First-principles data

[rVV10] PtWS2Se2 in C2/m, no. 12: volume = 21.3 Å³/atom